{"formula": "Y₂MnFe₃", "sg": "R-3m", "xc": "DFT-r2SCAN", "largest atomic moment [μB]": 3.36, "magnetisation [T]": 0.00, "size of the spin polarisation at Fermi level [%]": 0.0, "lead of parallel spins over the best other order [meV per magnetic atom]": -27}
{"formula": "3R-CuGaO₂", "measured": "density = 6.034 g/cm³ (X-ray)", "xc": "DFT-r2SCAN", "density [g/cm³]": 6.30, "energy above competing phases [meV/atom]": -12, "cohesive energy [eV/atom]": 4.61}
{"formula": "Sr₄Co₃RhO₁₂", "sg": "P1", "xc": "r²SCAN+U", "remark": "the magnetic order is undecided", "largest atomic moment [μB]": 2.83, "magnetisation [T]": 0.39, "lead of parallel spins over the best other order [meV per magnetic atom]": 1}
{"formula": "cubic perovskite BaSnO₃", "measured": "band gap = 3.1 eV (perovskite)", "xc": "r²SCANh", "calculated band gap [eV]": 2.54}